Calculated properties

An yttrium–nitrogen defect pair (Y_Al–N_O) in sapphire (aluminum(III) oxide) (charge 0, spin 1/2, about C1 symmetry, nucleus: Al with 5 O at 1.86 to 2.00 Å and 1 N at 1.88 Å, 1.88 Å from the atom with the most spin) was studied in HSE06 (remark: the isotropic part lacks core polarization), where its isotropic component of the aluminum-27 hyperfine interaction equals -29.6 MHz and its ²⁷Al anisotropic hyperfine constant b (A∥ = a + 2b) equals 0.70 MHz.
Within r2SCAN-D4/SMD//B3LYP-D4, F⁻-induced Si–N bond scission in the SiBN model cluster SiF3-NHBH2 in water (3 further explicit waters, etchant at 1 mol/L, associative path) (remark: this method missed its lab check) is found to have a relative Gibbs energy of the pre-reactive complex (25 °C, separated reactants as zero) of 18.4 kJ mol⁻¹, a ΔG(INT1, adduct) at 25 °C relative to separated reactants of -31.1 kJ mol⁻¹, a Gibbs free energy of TS2 (Si–O bond formation) relative to the separated reactants at 25 °C of -11.5 kJ mol⁻¹, a Gibbs free energy of the second intermediate (adduct) relative to the separated reactants at 25 °C of -20.3 kJ mol⁻¹, a G_rel of TS3 (breaking Si···N bond, 3 H transfers, zero at separated reactants, 25 °C) of 30.9 kJ mol⁻¹ and a free energy of the product complex with respect to the isolated reactants at 25 °C of -76.6 kJ mol⁻¹.
Within r2SCAN + Landauer transport, Ru in the Σ17 (410)[001] symmetrical tilt grain boundary of fcc Cu (substituting for Cu, 1.26 solute atoms per nm²) (remark: this method missed its lab check on pure metals' clean boundaries; what a magnetic solute adds depends strongly on the functional; the functionals differ on the solute's moment; may not be converged) is found to have an AR_↑ of 0.365 fΩ m² and a specific resistance for spin-down electrons of 0.654 fΩ m².
Substitutional zirconium on the hafnium site in HfO2 (hafnium(IV) oxide) (Pca21, No. 29) (net spin 0 μB at charge 0 and 1 μB at charge -1) was studied in r2SCAN (remark: from an extrapolated curve; such barriers missed their lab check, and real ones can be far lower), where its electron capture barrier E_b (classical, CCD, initial charge state q = 0) equals 0.11 eV and its Marcus-theory energy barrier to electron capture, initial charge 0 equals 0.13 eV.
The reaction GeCl3* → GeCl2* + Cl* (decomposition of an adsorbed fragment; the group's Cl moves to a surface Si atom that is two bonds from its site, and its Ge atom bonds to a surface Si atom that is two bonds from its site) at the two atoms of one dimer (Si-GeCl3 and Si-Cl) on otherwise clean Si(001)-2×1 (2.36 nm² cell) was studied in rev-vdW-DF2//r2SCAN+rVV10 (remark: not checked against measurements; the path was followed in a higher electronic state; the surface rearranged as it relaxed), where its ΔE_rxn equals -0.83 eV.
Within harmonic transition-state theory on RPBE//rev-vdW-DF2, the reaction SiH4* + F* → SiH3* + HF* on Ru(0001) precovered with 11.8 F per nm² (1.02 nm² cell) (remark: an adsorbed state may be short-lived; the barrier may be too high, as the path starts above the reactants' lowest state; only an estimate, as no saddle converged) is found to have a log10 k_b (s⁻¹ per site, unit coverages) at 300 °C of -11.6.
The recoil ejection of Mo from the surface of initially bare Mo(110), then modified (added N: 4.8 per nm²) (kick along the outward normal to the Mo atom, which has 10 Mo-Mo and 2 Mo-N bonds to the surface and lies 0.94 Å below the highest atom, 0.84 nm² cell at 0 K) was studied in PBEsol on r2SCAN geometries (remark: the same calculation in r2SCAN missed its lab check on differences between elements' cohesive energies), where its unrelaxed removal energy of neutral Mo (all atoms fixed) equals 10.20 eV.
Within binary-encounter-Bethe (BEB) theory on G0W0 levels//ωB97X-D3(BJ), gaseous In(OMe) (name: methoxoindium) (remark: not checked against measurements) is found to have a total ionisation cross section σ_ion for 10 eV electrons of 0.221 Å², a total ionisation cross section σ_ion for 12 eV electrons of 0.915 Å², a total ionisation cross section σ_ion for 15 eV electrons of 1.98 Å², a total ionisation cross section σ_ion for 20 eV electrons of 3.94 Å², a total ionisation cross section σ_ion for 30 eV electrons of 6.64 Å² and a total ionisation cross section σ_ion for 50 eV electrons of 9.11 Å².